Simulation summary

## Al3Cs2F12Rb in R-3m, No. 166
r2SCAN results
F 2p PDOS per atom integrated over occupied states: 5.7
centre of gravity of the occupied F 2p states with respect to the top of the valence band: -1.69 eV

## CuF6LiPd in Pc, No. 7
r2SCAN+U results
Cu 3d PDOS per atom integrated over occupied states: 9.1
centre of gravity of the occupied Cu 3d states with respect to the top of the valence band: -3.42 eV
Pd 4d PDOS per atom integrated over occupied states: 7.9
centre of gravity of the occupied Pd 4d states with respect to the top of the valence band: -2.82 eV
F 2p PDOS per atom integrated over occupied states: 5.6
centre of gravity of the occupied F 2p states with respect to the top of the valence band: -3.76 eV

## O22Pr4Si4V5 in P-1, No. 2
r2SCAN+U results
Pr 5d PDOS per atom integrated over occupied states: 1.1
centre of gravity of the occupied Pr 5d states with respect to the top of the valence band: -5.20 eV
V 3d PDOS per atom integrated over occupied states: 3.1
centre of gravity of the occupied V 3d states with respect to the top of the valence band: -3.01 eV
Si 3p PDOS per atom integrated over occupied states: 0.9
centre of gravity of the occupied Si 3p states with respect to the top of the valence band: -6.87 eV

## CoGeNa2O4 in Pc, No. 7
r2SCAN+U results
O 2p PDOS per atom integrated over occupied states: 5.2
centre of gravity of the occupied O 2p states with respect to the top of the valence band: -2.95 eV

## GaMg3Pd2 in Fd-3m, No. 227
r2SCAN results
Pd 4d PDOS per atom integrated over occupied states: 9.5
normalized first moment of the occupied Pd 4d projected density of states about EF: -3.38 eV
Ga 4s PDOS per atom integrated over occupied states: 1.4
normalized first moment of the occupied Ga 4s projected density of states about EF: -6.50 eV
Ga 4p PDOS per atom integrated over occupied states: 2.7
normalized first moment of the occupied Ga 4p projected density of states about EF: -3.38 eV

## BaBi2 in C2/m, No. 12
r2SCAN+rVV10 results
Ba 5p PDOS per atom integrated over occupied states: 6.0
normalized first moment of the occupied Ba 5p projected density of states about EF: -14.15 eV
Bi 6s PDOS per atom integrated over occupied states: 1.9
normalized first moment of the occupied Bi 6s projected density of states about EF: -10.69 eV
Bi 6p PDOS per atom integrated over occupied states: 3.7
normalized first moment of the occupied Bi 6p projected density of states about EF: -2.26 eV

## Rh5SbSc2 in Pbam, No. 55
r2SCAN results
Sc 3d PDOS per atom integrated over occupied states: 1.8
normalized first moment of the occupied Sc 3d projected density of states about EF: -2.49 eV
Rh 4d PDOS per atom integrated over occupied states: 8.4
normalized first moment of the occupied Rh 4d projected density of states about EF: -2.41 eV
Sb 5s PDOS per atom integrated over occupied states: 1.4
normalized first moment of the occupied Sb 5s projected density of states about EF: -10.78 eV

## HfIr2LaZn in I-4m2, No. 119
r2SCAN results
Ir 5d PDOS per atom integrated over occupied states: 8.1
normalized first moment of the occupied Ir 5d projected density of states about EF: -2.79 eV
Zn 3d PDOS per atom integrated over occupied states: 9.9
normalized first moment of the occupied Zn 3d projected density of states about EF: -7.18 eV

## MgMnS4Zr in Imma, No. 74
r2SCAN results
Mn 3d PDOS per atom integrated over occupied states: 5.3
centre of gravity of the occupied Mn 3d states with respect to the top of the valence band: -2.88 eV
Zr 4d PDOS per atom integrated over occupied states: 2.5
S 3p PDOS per atom integrated over occupied states: 5.0
centre of gravity of the occupied S 3p states with respect to the top of the valence band: -3.28 eV

## HfNi2O6Sn in R3, No. 146
r2SCAN+U results
Sn 5p PDOS per atom integrated over occupied states: 0.9
centre of gravity of the occupied Sn 5p states with respect to the top of the valence band: -4.47 eV
O 2p PDOS per atom integrated over occupied states: 5.1
centre of gravity of the occupied O 2p states with respect to the top of the valence band: -2.80 eV

## GeMgPt6 in P4/mmm, No. 123
r2SCAN results
Pt 5d PDOS per atom integrated over occupied states: 9.0
normalized first moment of the occupied Pt 5d projected density of states about EF: -3.43 eV
Ge 4s PDOS per atom integrated over occupied states: 1.6
normalized first moment of the occupied Ge 4s projected density of states about EF: -8.53 eV
Ge 4p PDOS per atom integrated over occupied states: 2.6
normalized first moment of the occupied Ge 4p projected density of states about EF: -5.30 eV

## Cu2RbTaTe4 in Ama2, No. 40
r2SCAN+rVV10 results
Rb 4p PDOS per atom integrated over occupied states: 6.0
centre of gravity of the occupied Rb 4p states with respect to the top of the valence band: -11.59 eV
Cu 3d PDOS per atom integrated over occupied states: 9.8
centre of gravity of the occupied Cu 3d states with respect to the top of the valence band: -2.54 eV
Ta 5d PDOS per atom integrated over occupied states: 4.0
centre of gravity of the occupied Ta 5d states with respect to the top of the valence band: -2.61 eV

## AgS8Ti4 in R-3m, No. 166
r2SCAN results
Ag 4d PDOS per atom integrated over occupied states: 9.8
normalized first moment of the occupied Ag 4d projected density of states about EF: -3.78 eV
Ti 3d PDOS per atom integrated over occupied states: 2.6
S 3p PDOS per atom integrated over occupied states: 4.6
normalized first moment of the occupied S 3p projected density of states about EF: -3.57 eV

## Cu5Ge in C2/m, No. 12
r2SCAN results
Cu 3d PDOS per atom integrated over occupied states: 9.8
normalized first moment of the occupied Cu 3d projected density of states about EF: -3.29 eV
Ge 4s PDOS per atom integrated over occupied states: 1.6
normalized first moment of the occupied Ge 4s projected density of states about EF: -9.28 eV
Ge 4p PDOS per atom integrated over occupied states: 3.5
normalized first moment of the occupied Ge 4p projected density of states about EF: -4.43 eV

## AuNiSn4Sr2 in Amm2, No. 38
r2SCAN results
Sn 5p PDOS per atom integrated over occupied states: 3.1
normalized first moment of the occupied Sn 5p projected density of states about EF: -2.74 eV

## Au2Bi2Cs3K in Pm, No. 6
r2SCAN+rVV10 results
Cs 5p PDOS per atom integrated over occupied states: 6.0
centre of gravity of the occupied Cs 5p states with respect to the top of the valence band: -9.77 eV
K 3p PDOS per atom integrated over occupied states: 6.0
centre of gravity of the occupied K 3p states with respect to the top of the valence band: -15.16 eV
Au 5d PDOS per atom integrated over occupied states: 9.8
centre of gravity of the occupied Au 5d states with respect to the top of the valence band: -3.70 eV